First-principles data

HISS run on Hf2CrN3 in P-3m1, trigonal, iron on the chromium site, site fraction 1/8 finished: M_tot per cell = 19.32 μB, largest single-site spin moment (m_max) = 3.128 μB
hybrid DFT (HSE06) run on Sc2PtSn(010) in P21/m, monoclinic, 8.8 Å thick finished: work function φ = 3.75 eV
DFT (r2SCAN) run on Ir3Zn2 in R-3m, rhombohedral finished: lattice parameter along the a axis = 2.745 Å, lattice parameter c = 31.97 Å
DFT (LDA) run on Ni3Sn2Sb(100) in Cmcm, orthorhombic, 11.8 Å thick (remark: doubtful: it includes the strain energy of another functional's geometry) finished: surface energy per unit area = 1.50 J/m2
hybrid DFT (HSE06) run on Sc3Cu2(101) in P4/mmm, tetragonal, 12.6 Å thick finished: calculated band gap = 0.00 eV
DFT (r2SCAN) run on cubic SrFeO3, gallium on the iron site, site fraction 1/7 finished: lattice parameter along the a axis = 3.830 Å, mean distance between the dopant and its 6 nearest neighbours = 1.968 Å, relative variation of the volume per atom = 0.222 %
HSE12s run on Ca3Mg2In3(010) in Immm, orthorhombic, 12.3 Å thick finished: mean density of states in a window of roughly ±0.2 eV centred on E_F = 0.543 states/eV per atom
DFT (r2SCAN) run on MnGa6 in Cmcm, Cd substituting for Ga (site 2 of 3), 1 in 24 finished: mean density of states in a window of roughly ±0.4 eV centred on E_F = 0.313 states/eV per atom
DFT (PBEsol) run on La3Pt3Ge in P-1, triclinic, neutral germanium vacancy defect, pure-element reservoirs, 28-atom supercell finished: defect formation enthalpy ΔH_f = 1.69 eV
DFT (LDA) run on Pt3Ag5 in R-3m, rhombohedral, cadmium on the silver site (site 1 of 3), site fraction 1/20 finished: mean density of states in a window of roughly ±0.4 eV centred on E_F = 0.429 states/eV per atom
DFT (PBEsol) run on TaCo4Ga3 in I4/mmm, tetragonal finished: ΔE_f = -0.36 eV atom⁻¹
PBEsol+DMFT run on scheelite LuNbO4 in I41/a, (001) surface, 5.4 Å film finished: calculated band gap = 5.32 eV
HSE03 run on ScAu3(100) in Pmmn, orthorhombic, 7.2 Å thick (remark: doubtful: it includes the strain energy of another functional's geometry) finished: surface energy per unit area = 1.06 J/m2
hybrid DFT (HSE06) run on CoPtGe2 in P21/m, neutral Ge vacancy (6-fold site), 32-atom cell, from the pure elements (remark: doubtful: it includes the strain energy of another functional's geometry) finished: defect formation enthalpy ΔH_f = 3.50 eV
hybrid DFT (HSE06) run on SrYAuSe3, slab model of the (010) surface, ≈8-Å-thick layer with the outermost Se substituted by S, indices in the ordered crystal's lattice basis finished: calculated direct band gap = 2.941 eV
DFT (PBEsol) run on Lu5Ir2(001) in C2/c, monoclinic, 7.0 Å thick finished: mean density of states in a window of roughly ±0.2 eV centred on E_F = 0.854 states/eV per atom